DFT results

DFT (PBEsol) run on monoclinic CoMo2W2 [Cm], (010) face, 9.4 Å thick (remark: doubtful) finished: magnetic moment = 0.03 Bohr magnetons per atom
HSE12 run on alpha-gadolinium(III) sulfide, (001) face, 7.5 Å thick finished: magnetic moment = 2.80 Bohr magnetons per atom
r²SCAN+rVV10 run on tetragonal Pd8Fe [I4/mmm], (110) face, 11.6 Å thick finished: magnetic moment = 0.69 Bohr magnetons per atom
r²SCAN+D3(BJ) run on monoclinic Pt2VS4Te2 [C2/m] finished: magnetic moment = 0.16 Bohr magnetons per atom
HSE12s run on cubic Ga2CoRu [Fm-3m], (110) face, 6.2 Å thick (remark: doubtful) finished: magnetic moment = 0.40 Bohr magnetons per atom
PBEsol+U run on CrB-type PtNd finished: magnetic moment = 1.58 Bohr magnetons per atom
r2SCAN meta-GGA run on tetragonal CoFe5Mn2 [I4mm], (100) face, 9.8 Å thick finished: magnetic moment = 2.89 Bohr magnetons per atom
DFT-LDA run on NiAu [P4/nmm], (001) surface, 20.8 Å film finished: magnetic moment = 0.21 Bohr magnetons per atom
DFT (PBEsol) run on monoclinic Cu2NiRh [C2/m], (010) face, 3.8 Å thick finished: magnetic moment = 0.31 Bohr magnetons per atom
HISS run on monoclinic Pd4Co [C2/m] (remark: doubtful: the cells may be in different spin or electronic states, so their differences needn't come from the stated change) finished: magnetic moment = 0.74 Bohr magnetons per atom
PBEsol+SOC run on cubic Ba2PoMnO6 [Fm-3m] (remark: not the ground state) finished: magnetic moment = 0.30 Bohr magnetons per atom
DFT (PBEsol) run on tetragonal Ni3CoSc4 [P4/mmm] finished: magnetic moment = 0.04 Bohr magnetons per atom
HSE06 hybrid DFT run on hexagonal Pt2Fe [P63/mmc], (10-10) face, 14.9 Å thick finished: magnetic moment = 1.42 Bohr magnetons per atom
r2SCAN meta-GGA run on tetragonal CuNiCo [P4/nmm] finished: magnetic moment = 0.79 Bohr magnetons per atom
DFT-LDA run on monoclinic NiCuBaF6 [C2] finished: magnetic moment = 0.33 Bohr magnetons per atom
DFT (PBEsol) run on Fe4Al3, (001) film, about 10 Å thick ({100} on the underlying cubic axes), with Si for the outermost Al finished: magnetic moment = 1.21 Bohr magnetons per atom
rVV10 run on monoclinic ReW4S9Te [Cm] finished: magnetic moment = 0.05 Bohr magnetons per atom
DFT (PBEsol) run on full-Heusler Co2TiSi, (110) face, 4.0 Å thick (remark: doubtful) finished: magnetic moment = 0.00 Bohr magnetons per atom
BEEF-vdW run on tetragonal Ir4Fe3Cr [I4/mmm] finished: magnetic moment = 0.65 Bohr magnetons per atom
r2SCAN meta-GGA run on hexagonal cobaltous oxide [P63mc], (10-10) face, 14.9 Å thick (remark: not the ground state) finished: magnetic moment = 1.43 Bohr magnetons per atom
r2SCAN meta-GGA run on orthorhombic triiron aluminide [Cmcm] finished: magnetic moment = 1.77 Bohr magnetons per atom [measured: Fe3Al (Fm-3m): saturation moment per atom = 1.3 μB]
r²SCAN+rVV10 run on Mn3Cu4Ge2 [P-62m], (10-10) surface, 6.0 Å film finished: magnetic moment = 1.35 Bohr magnetons per atom
rMS-RPBEl run on orthorhombic Cu10Ni3Co3 [Cmmm] finished: magnetic moment = 0.45 Bohr magnetons per atom
N12 run on orthorhombic FeLiN [Pmn21], (100) face, 4.3 Å thick finished: magnetic moment = 0.43 Bohr magnetons per atom